SrSnPb2 in P4/mmm, No. 123
functional: GGA-PBEsol
remark: doubtful: it includes the strain energy of another functional's geometry
mixing enthalpy with respect to Pm-3m SrPb3 and Pm-3m SrSn3: 5.238 meV atom⁻¹